Calculated properties

Crystal & Symmetry & Functional & Result \\
\hline
Cl6 Cs2 Ir1 K1 & Fm3̄m, No. 225 & r2SCAN+rVV10 & E_hull 0.0 meV/atom; atomisation energy per atom 3.55 eV atom⁻¹; mass per unit volume 4.03 g/cm3; formation enthalpy with spin-orbit coupling -1.765 eV atom⁻¹ \\
CaPt2Zn3 & Cmcm & r²SCAN & N(E_F) with SOC 0.30 per eV per atom; E_coh with spin-orbit coupling 3.45 eV atom⁻¹ \\
Co2 I1 O6 & P2/m, No. 10 & HSE & calculated minimum vertical gap between the valence and conduction bands 1.81 eV; calculated E_g^SOC 1.78 eV \\
Zr3SnC & Cmcm & r²SCAN & mean atomic volume 19.0 Å³/atom \\
Rb2 Sb2 Se6 Ti1 & C2/m, No. 12 & r2SCAN+rVV10 & average electron effective mass 2.80 m₀ \\
Ca1 N1 Nb1 O2 & Pmc2₁, No. 26 & r²SCAN & electric field gradient V_zz at Nb -6.13 ×10²¹ V/m²; quadrupole asymmetry parameter for niobium 0.46; abs(C_Q) for Nb 47.4 MHz; position of the highest-frequency peak in the niobium NQR spectrum 7.76 MHz; electric field gradient V_zz at N -3.04 ×10²¹ V/m²; quadrupole asymmetry parameter for nitrogen 0.26 \\
Ba2 Fe1 Nb1 O6 & P3̄m1, No. 164 & r2SCAN+U & hole effective density of states (Nv) at room temperature 1.9e+20 cm⁻³; energy separation to the next valence band of the same spin 0.00 eV; energy separation between the spin-up and spin-down valence-band maxima 0.07 eV \\
Cl6 K1 U1 V1 & P3̄1c, No. 163 & r2SCAN+U+rVV10 & E_hull 70 meV/atom; mass per unit volume 3.40 g/cm3; formation enthalpy with spin-orbit coupling -1.979 eV atom⁻¹ \\